DFT results

At the r²SCAN level, ordered Ba0.5Sr0.5HfO3 (space group No. 123) (+1.5% shear, axes [110] and [001]) shows a calculated smallest direct gap of 4.439 eV.
At the PBE0 level, InGaAlAs3 (space group Pmm2) (+1.5% uniaxial strain along [001]) shows a calculated smallest direct gap of 1.932 eV.
According to r²SCAN, TiRuTe (space group F-43m) (+1.5% biaxial strain in the (111) plane) has a calculated smallest direct gap of 1.413 eV.
According to HSE06@PBE, GaBNP (space group No. 156) has a calculated smallest direct gap of 1.366 eV.
At the B3LYP level, Ge3SSe2 (space group P-3m1) shows a calculated smallest direct gap of 0.818 eV.
According to mBJ, Ag3AuS2 (space group No. 72) has a calculated smallest direct gap of 0.763 eV.
At the DFT-LDA level, Hf2ZrSiO8 (space group No. 115) shows a calculated smallest direct gap of 1.673 eV.
According to HSE06@PBE, LaAl3O6 (space group No. 146) has a calculated smallest direct gap of 6.349 eV.
At the PBE+U level, delafossite YCuO2 (space group R-3m) (-0.5% uniaxial strain along [0001]) shows a calculated smallest direct gap of 3.214 eV.
According to GGA-PBEsol, β-NaS (at 6 GPa) has a calculated smallest direct gap of 1.259 eV.
According to GLLB-SC, Ga6P4SbAs (space group No. 6) ((001) biaxial strain, ε = -1.2%) has a calculated smallest direct gap of 0.986 eV.
According to HSE06@PBE, K2As2SnS6 (space group No. 147) (using the Tl2As2SnS6 cell parameters) has a calculated smallest direct gap of 2.465 eV.